compound & space group & case & method & N(E) within ~0.4 eV of E$_F$ [states/eV per atom] \\
\hline
As3 In7 N3 Sb1 & Imm2, orthorhombic & -2.4% uniaxial deformation along [001], cell otherwise fixed & WC & 0.144 \\
CaLaPd$_2$As$_2$ (calcium lanthanum palladium arsenide) & C2/m, monoclinic & - & HSE & 0.237 \\